DFT results

r²SCAN run on cubic Y6Al2O (Fm-3m) finished: √⟨u²⟩ per Cartesian component for Y at 0 K = 0.044 angstrom, √⟨u²⟩ per Cartesian component for Al at 0 K = 0.059 angstrom, √⟨u²⟩ per Cartesian component for O at 0 K = 0.060 angstrom